Simulation summary

We ran DFT (r2SCAN) on Cu2ZrO5 (Fdd2) and found that its E_f is -1.69 eV atom⁻¹.
We ran r²SCAN+rVV10 on monoclinic VBSeS3 (No. 12) and found that its E_f is -0.68 eV atom⁻¹.
When rhombohedral Mg3TeO6 (No. 146) is calculated with r²SCAN+rVV10, the E_f is -2.39 eV atom⁻¹.
We ran r²SCAN+U+rVV10 on MoBr3 (Fddd) and found that its E_f is -0.90 eV atom⁻¹. Measurements on MoBr3 (phase not stated) find a formation enthalpy of -284 kJ/mol, or -0.736 eV/atom (298 K).
When monoclinic PdRu2O4 (No. 14) is calculated with DFT (r2SCAN), the E_f is -0.94 eV atom⁻¹.
We ran DFT (r2SCAN) on triclinic LaSn3Si3 (No. 2) and found that its E_f is -0.28 eV atom⁻¹.
When rhombohedral CuAlMo2N4 (No. 166) is calculated with DFT (r2SCAN), the E_f is -0.67 eV atom⁻¹.
When orthorhombic Sc4B (No. 63) is calculated with DFT (r2SCAN), the E_f is -0.11 eV atom⁻¹.
We ran r²SCAN+rVV10 on triclinic ScVWO7 (No. 2) and found that its E_f is -2.79 eV atom⁻¹.
We ran DFT (r2SCAN) on monoclinic MnPd (No. 14) and found that its E_f is -0.43 eV atom⁻¹.
When CdMoTe2 (R-3m) is calculated with r²SCAN+rVV10, the E_f is -0.12 eV atom⁻¹.
When tetragonal MnFeGa2 (No. 119) is calculated with DFT (r2SCAN), the E_f is -0.12 eV atom⁻¹.
When tetragonal Cs2TlGaO4 (No. 82) is calculated with r²SCAN+rVV10, the E_f is -1.58 eV atom⁻¹.
We ran DFT (r2SCAN) on NbSn2 (P6222) (no spin) and found that its E_f is -0.09 eV atom⁻¹.
We ran DFT (PBEsol) on cubic ordered ScGa0.5Al0.5 (No. 225) and found that its E_f is -0.54 eV atom⁻¹.
We ran DFT (r2SCAN) on orthorhombic FeNi2Au (No. 26) and found that its E_f is -0.04 eV atom⁻¹.
When monoclinic AlZr2Se6 (No. 12) is calculated with r²SCAN+rVV10, the E_f is -1.28 eV atom⁻¹.
When NiMnPtO5 (P-1) is calculated with r²SCAN+U, the E_f is -1.25 eV atom⁻¹.
When hexagonal HgW3O9 (No. 185) is calculated with hybrid DFT (HSE06), the E_f is -1.91 eV atom⁻¹.
When hexagonal CuFeRh2O5 (No. 187) is calculated with r²SCAN+U, the E_f is -1.12 eV atom⁻¹.
We ran DFT (r2SCAN) on Cs2Te (P-3m1) and found that its E_f is -1.12 eV atom⁻¹. Experimentally, Cs2Te (Pnma) has a formation enthalpy of -361.42 kJ/mol (solution calorimetry).
We ran r²SCAN+rVV10 on orthorhombic Ru3Te5 (No. 36) and found that its E_f is -0.30 eV atom⁻¹.
When YMgZnAlSe5 (P3m1) is calculated with optB86b-vdW, the E_f is -1.16 eV atom⁻¹.
When Ba3IrO6 (P63/mmc) is calculated with DFT (r2SCAN), the E_f is -2.16 eV atom⁻¹.
We ran DFT (PBEsol) on L21 Fe2CrGa and found that its E_f is -0.07 eV atom⁻¹.
We ran r²SCAN+rVV10 on HoGaBr6 (P-1) and found that its E_f is -1.51 eV atom⁻¹.
We ran DFT (PBEsol) on orthorhombic FeRhIn6 (No. 31) and found that its E_f is -0.15 eV atom⁻¹.
When BaTaAg (Cmmm) is calculated with DFT (r2SCAN), the E_f is -0.10 eV atom⁻¹.
When tetragonal CrI2 (No. 141) is calculated with r²SCAN+rVV10, the E_f is -0.59 eV atom⁻¹. In experiments on CrI2 (Cmcm), the formation enthalpy is -156.9 kJ/mol (298.15 K).
When orthorhombic KGeH3 (No. 62) is calculated with r²SCANh, the E_f is -0.18 eV atom⁻¹.
When hexagonal PdB3 (No. 194) is calculated with DFT (r2SCAN), the E_f is 0.22 eV atom⁻¹.
We ran DFT (r2SCAN) on hexagonal Ta2Fe3Ge (No. 194) and found that its E_f is -0.24 eV atom⁻¹.